DFT results

Formula & System & Method & Remark & Result \\
\hline
reaction Si3H8* → SiH3SiH2* + SiH3* on Si-terminated tetragonal MoSi2(112) precovered with 2.4 (CH3)3CN per nm² & surface cell area 1.65 nm² & RPBE//rev-vdW-DF2 & the barrier may be too high, as the path starts above the reactants' lowest state; the layer rearranges into a higher form than its reference, and a lower one may exist; only an estimate, as no saddle converged; the reactant is unbound in this method, so this means little & transition-state energy relative to the adsorbed reactant 2.23 eV \\
surface reaction cyclo[C(CH3)CH(SiI2)CHCHCH]* → (MeCp)* + SiI2* on the Sc/Si-terminated ScSi(010) slab, axes labelled so that c < a < b & - & RPBE//rev-vdW-DF2 & a reactant or product has no intact minimum & transition-state energy relative to the adsorbed reactant 0.24 eV \\
reaction MoH2Cp2* → MoHCp2* + H* on Mo(110) precovered with 4.6 H per nm² & surface cell area 1.75 nm² & rev-vdW-DF2 & this method missed its lab check on clean surfaces' barriers; an adsorbate's ring lies on the surface, and has nearly left its metal & transition-state energy relative to the adsorbed reactant 0.11 eV \\
chd(ads) → cyclo[CH2CHCHCHCHCH](ads) + H(ads) on CO-precovered Ir(111) (5.8 CO per nm²) & 1.03 nm² cell, chd: 1,3-cyclohexadiene & RPBE//rev-vdW-DF2 & the layer rearranges into a higher form than its reference, and a lower one may exist; the reactant is unbound in this method, so this means little & transition-state energy relative to the adsorbed reactant 0.74 eV \\
reaction IrH(PF3)4* → IrH(PF3)3* + PF3* on Si-terminated IrSi(011) (axes b < a < c) & - & r2SCAN+rVV10//rev-vdW-DF2 & the same calculation in rev-vdW-DF2 missed its lab check & transition-state energy relative to the adsorbed reactant 0.16 eV; energy of the activated complex relative to the reactant in the gas phase -1.09 eV \\
H abstraction from HCOOH* to give COOH* and H* on Ru(10-15) bearing 1.8 PhEt per nm² & 1.69 nm² cell, PhEt: ethylbenzene & RPBE//rev-vdW-DF2 & an adsorbed state may be short-lived; the saddle is mainly another motion than the bond's breaking; the top lies below the separated reactants or products & transition-state energy relative to the adsorbed reactant -0.18 eV \\
*H2O → *OH + *H on NiAl(100) (Al-terminated) & - & rev-vdW-DF2 & this method missed its lab check & transition-state energy relative to the adsorbed reactant 0.27 eV; energy of the activated complex relative to the reactant in the gas phase -0.60 eV \\
reaction Al(C2H5)3* → Al(C2H5)2* + C2H5* on Al-terminated γ-TiAl(110) precovered with 3.7 N(CH3)2 per nm² & surface cell area 1.37 nm² & r2SCAN+rVV10//rev-vdW-DF2 & the same calculation in rev-vdW-DF2 missed its lab check on clean surfaces' barriers; it may split as it lands; the barrier may be far too high, as the path may not begin at the reactant's lowest pose; the layer rearranges into a higher form than its reference, and a lower one may exist; getting through the layer probably has a higher barrier; the slab's lower magnetic state isn't used & transition-state energy relative to the adsorbed reactant 0.71 eV \\